## Mg<sub>2</sub>HfRh [P4/nmm, tetragonal]
GGA-PBEsol results
net magnetic moment: 0.00 μB/atom

## TbAsS [Pnma, orthorhombic]
r²SCAN results
remark: 4f moments left out
net magnetic moment: 0.00 μB/atom

## Ir<sub>2</sub>In<sub>2</sub>B [Immm, orthorhombic]
r²SCAN results
net magnetic moment: 0.00 μB/atom

## BiRhTe [Pc]
r2SCAN+rVV10 results
net magnetic moment: 0.00 μB/atom

## ThRuGa2 [Cmcm]
r²SCAN results
net magnetic moment: 0.00 μB/atom

## RbNbO<sub>3</sub> [P4mm, tetragonal]
r2SCAN+rVV10 results
net magnetic moment: 0.00 μB/atom

## K2Au2ZrTe4 [C2/m]
r2SCAN+rVV10 results
net magnetic moment: 0.00 μB/atom

## tetragonal CsPbBr<sub>3</sub>
r2SCAN+rVV10 results
net magnetic moment: 0.00 μB/atom

## KTaO<sub>3</sub> [Pm-3m, cubic]
r²SCAN results
net magnetic moment: 0.00 μB/atom

## Au<sub>2</sub>InGa<sub>2</sub>Sn [R3m, rhombohedral]
r2SCAN+rVV10 results
net magnetic moment: 0.00 μB/atom

## YAsO<sub>3</sub> [P-1, triclinic]
r2SCAN+rVV10 results
net magnetic moment: 0.00 μB/atom

## Ca<sub>3</sub>AlP<sub>3</sub> [Pnma, orthorhombic]
r²SCAN results
net magnetic moment: 0.00 μB/atom

## Pt6Sn2P [I4/mmm]
r²SCAN results
net magnetic moment: 0.00 μB/atom

## Cs<sub>3</sub>Rh<sub>6</sub>Pb<sub>10</sub> [R-3m, rhombohedral]
GGA-PBE results
net magnetic moment: 0.00 μB/atom

## ScSnSbO6 [P312]
r²SCAN results
net magnetic moment: 0.00 μB/atom

## Cs2AuRhCl6 [P-3m1]
r²SCAN results
net magnetic moment: 0.00 μB/atom

## orthorhombic BiSbSe<sub>3</sub> [Pnma, orthorhombic]
r2SCAN+rVV10 results
net magnetic moment: 0.00 μB/atom

## FeOF [Pmmn, orthorhombic]
r2SCAN+rVV10 results
net magnetic moment: 0.00 μB/atom

## LaPdCu<sub>4</sub> [F-43m, cubic]
r²SCAN results
net magnetic moment: 0.00 μB/atom

## InMoN<sub>2</sub> [P-6m2, hexagonal]
r²SCAN results
net magnetic moment: 0.00 μB/atom

## Rb<sub>3</sub>LuI<sub>6</sub> [P2<sub>1</sub>/c, monoclinic]
r2SCAN+rVV10 results
net magnetic moment: 0.00 μB/atom

## CsIr<sub>2</sub>Sb<sub>2</sub> [I4/mmm, tetragonal]
r2SCAN+rVV10 results
net magnetic moment: 0.00 μB/atom

## Lu3Pd4 [R-3]
r²SCAN results
net magnetic moment: 0.00 μB/atom

## Ba<sub>3</sub>As<sub>2</sub> [Cmcm, orthorhombic]
r2SCAN+rVV10 results
net magnetic moment: 0.00 μB/atom

## rock salt AlN
r2SCAN+rVV10 results
net magnetic moment: 0.00 μB/atom

## LiB<sub>4</sub>O<sub>2</sub>N<sub>3</sub> [Fmm2, orthorhombic]
r2SCAN+rVV10 results
net magnetic moment: 0.00 μB/atom

## Be<sub>2</sub>Al [Fd-3m, cubic]
r²SCAN results
net magnetic moment: 0.00 μB/atom

## InGe2TaO8 [C2/c]
r²SCAN results
net magnetic moment: 0.00 μB/atom

## AgIO4 [I41/a]
r2SCAN+rVV10 results
net magnetic moment: 0.00 μB/atom

## Co<sub>2</sub>P [Fm-3m, cubic]
GGA-PBE results
net magnetic moment: 0.00 μB/atom

## Nd<sub>4</sub>Ni<sub>2</sub>PbSb<sub>3</sub> [Pmm2, orthorhombic]
r²SCAN results
remark: 4f moments left out
net magnetic moment: 0.00 μB/atom

## Cr<sub>3</sub>AlB<sub>4</sub> [Pmmm, orthorhombic]
r²SCAN results
remark: the magnetic order is undecided
net magnetic moment: 0.00 μB/atom